Y3Pd4 (space group R-3) by PBEsol → theoretical Eg 0.00 eV
W5GeSi9 (space group Fmm2), -1.6% uniaxial strain along [010] by PBE → cell volume per atom 13.7 Å3/atom